First-principles data

formula & space group & functional & remark & energy of formation [eV per atom] \\
\hline
Pt2Pd3Sr & Cmmm & r2SCAN+rVV10 & doubtful: it includes the strain energy of another functional's geometry & -0.49 \\